Simulation summary

Formula  Space group  Functional  Bulk resistivity times mean free path along the axis where the product is largest [×10⁻¹⁶ Ω m²]  Transport spin polarisation [%]
lanthanum palladium arsenide La$_5$Pd$_2$As  I4/mcm  r2SCAN  43.5  -9
BaLa2Mg  P4mm  r2SCAN  31.5  11